Compound  Space group  System  Theory  Remark  Result
Co2NiAg3  P3m1  +2% biaxial strain parallel to (0001)  MACE-MPA-0 (machine-learned potential)  -  E_strain 9.106 meV/atom; half-trace of the in-plane stress tensor (compression negative) 4.648 GPa
antifluorite K2ReCl6  Fm-3m  +3% [001] uniaxial strain, lateral dimensions fixed  MACE-MPA-0 (machine-learned potential)  not the ground state  E_strain 1.416 meV/atom; uniaxial stress σ (positive in tension) 0.514 GPa